First-principles data

r2SCAN+rVV10 gives a single Mn adatom on Cu(110) under 3% of biaxial tension (remark: this method missed its lab check on metal adatoms; the adatom is metastable, as it's lower once it enters or rearranges the surface) an E$_{ads}$ (vs. isolated atom, negative = bound) of -3.191 eV.